Calculated properties

Q: What does DFT-HSE06 give for La3RhPdPtSn3 (space group P-6)?
A: The computed band gap is 0.00 eV.

Q: What does DFT-HSE06 give for FrYbSe2 (space group R-3m)?
A: The computed band gap is 1.55 eV.

Q: What does r²SCAN+rVV10 give for monoclinic KPbPS$_4$ (space group P2$_1$/m, monoclinic)?
A: The computed band gap is 2.62 eV.

Task: estimate the DFT-HSE06 result for orthorhombic Cu$_2$SnS$_3$ (space group Imm2, orthorhombic).
Answer: computed band gap 0.48 eV

Q: What does DFT-HSE06 give for trigonal NaAgPdF$_6$ (space group P-31c, trigonal)?
A: The computed band gap is 2.24 eV.

Task: estimate the DFT-HSE06 result for Ba2Sr3CaMg2Si4O16 (space group P3m1).
Answer: computed band gap 6.64 eV

Q: What does DFT-HSE06 give for SrMn2F6 (space group C2/m)?
A: The computed band gap is 4.83 eV.

Task: estimate the DFT-HSE06 result for La2Ti3O9 (space group P21).
Answer: computed band gap 4.40 eV

Task: estimate the DFT-HSE06 result for AgMg2GaSe4 (space group I-42m).
Answer: computed band gap 2.53 eV

Task: estimate the DFT-HSE06 result for monoclinic C$_{14}$H$_6$Cl$_2$F$_4$N$_6$ (space group P2$_1$/c, monoclinic).
Answer: computed band gap 2.66 eV

Q: What does DFT-HSE06 give for triclinic Cr$_3$(PO$_4$)$_2$ (space group P-1, triclinic)?
A: The computed band gap is 4.34 eV.

Task: estimate the DFT-r2SCAN result for orthorhombic Y$_6$RuIr$_5$ (space group Immm, orthorhombic).
Answer: computed band gap 0.00 eV